Calculated properties

PbZn3S2Se2 (space group Cmm2) by GGA-PBEsol => formation energy from the elements -0.55 eV per atom
ZnAuAgSiSe₄ (space group I4̄) by DFT-LDA => formation energy from the elements -0.16 eV per atom
V3Si (space group P4/mmm) by r²SCAN => formation energy from the elements -0.35 eV per atom [expt.: V3Si (cubic, Pm-3n): formation enthalpy -154.9 kJ/mol]
Ti₂Se (space group P6₃/mmc) by HSE => formation energy from the elements -0.83 eV per atom
AgAu3TeSe (space group Cm) by r2SCAN+D3(BJ) => formation energy from the elements -0.01 eV per atom
PdK₂Se₂ (space group Cmc2₁) by SevenNet-0 (machine-learned potential) => formation energy from the elements -0.90 eV per atom
NiLaGe (space group I4₁md) by vdW-DF-cx (remark: doubtful: it includes the strain energy of another functional's geometry) => formation energy from the elements -0.70 eV per atom
TiMgSe₃ (space group R3̄) by PET-OMat-S (machine-learned potential) => formation energy from the elements -1.07 eV per atom
AlAgAu₂ (space group P4/mmm) by HSE => formation energy from the elements -0.25 eV per atom
PtIr (space group Pm3̄m) by vdW-DF2 => formation energy from the elements 0.33 eV per atom
AlGaPdRu (space group F4̄3m) by r²SCAN => formation energy from the elements -0.65 eV per atom
HfCaSi₂O₇ (space group C2) by SevenNet-0+D3(BJ) (machine-learned potential) => formation energy from the elements -3.23 eV per atom
PdTaHfSb₃ (space group I2₁2₁2₁) by HSE => formation energy from the elements -0.41 eV per atom
GaInAlBSb₄ (space group Pm) by r²SCAN => formation energy from the elements 0.02 eV per atom
TaSn2 (space group I4/mcm) by vdW-DF-cx (remark: doubtful: it includes the strain energy of another functional's geometry) => formation energy from the elements -0.06 eV per atom
NiPtMoTa (space group Pmmm) by r²SCAN => formation energy from the elements -0.33 eV per atom
YAlO3 (space group R-3) by GGA-PBEsol => formation energy from the elements -3.25 eV per atom [expt.: YAlO3 (perovskite, Pnma): formation enthalpy -1813.4 kJ/mol (298 K)]
BiTlLi₂Br₆ (space group R3̄) by PET-OMat-S (machine-learned potential) => formation energy from the elements -1.24 eV per atom
ZnCd₅TeS₃Se₂ (space group Cm) by r²SCAN => formation energy from the elements -0.74 eV per atom
Cu₂AuNi (space group R3m) by AM05 (remark: doubtful: it includes the strain energy of another functional's geometry) => formation energy from the elements 0.15 eV per atom
VTaGe (space group I4/mmm) by r2SCAN+rVV10 => formation energy from the elements -0.44 eV per atom
YAgSe2 (space group C2/m) by DFT-LDA => formation energy from the elements -1.21 eV per atom
Ga₃InPSb₃ (space group Pmm2) by vdW-DF3-opt1 => formation energy from the elements -0.11 eV per atom
SrAg₄As₂ (space group R3̄m) by AM05 => formation energy from the elements -0.32 eV per atom
CaBi2S4 (space group R-3m) by HSE06+D3(BJ) => formation energy from the elements -1.04 eV per atom
TiReB₂ (space group Amm2) by AM05 => formation energy from the elements -0.78 eV per atom
CuAuBa₂ (space group Amm2) by HSE (remark: doubtful: it includes the strain energy of another functional's geometry) => formation energy from the elements -0.36 eV per atom
LaBiTiAlO6 (space group R3) by TPSS (remark: doubtful: it includes the strain energy of another functional's geometry) => formation energy from the elements -2.74 eV per atom
TiNi (nitinol) (space group Pnma) by PET-OMat-S (machine-learned potential) => formation energy from the elements -0.41 eV per atom [expt.: TiNi (phase not stated): formation enthalpy -15.9 kcal/mol (298 K)]
CdZr₂Sc₂ (space group I4/mmm) by MACE-MPA-0 (machine-learned potential) => formation energy from the elements -0.12 eV per atom
ScLu₂YO₆ (space group P1) by GGA-PBEsol => formation energy from the elements -3.63 eV per atom
Ti₂MgO₄ (space group Cmcm) by SOGGA11 => formation energy from the elements -2.44 eV per atom